tetragonal Y2MnNi4Ge3 [No. 115]
functional: r2SCAN + SOC
Mn orbital moment for magnetization along the c axis: 0.015 Bohr magnetons
orbital moment of Mn for a-axis magnetisation: 0.014 Bohr magnetons

tetragonal zinc manganese oxide [No. 88]
functional: r2SCAN + SOC
Mn orbital moment for magnetization along the c axis: 0.001 Bohr magnetons
orbital moment of Mn for a-axis magnetisation: -0.013 Bohr magnetons

monoclinic Na2Cr2VSe6 [No. 12]
functional: r2SCAN + SOC
orbital moment μL of V for spins parallel to [1 0 −0.07]: -0.038 Bohr magnetons

P63/mmc WSe2(0001) on Fm-3m PbSe(111)
functional: r2SCAN+rVV10 with HSE06 band edges
remark: this method missed its lab check
conduction band step from the substrate to the film: 0.24 eV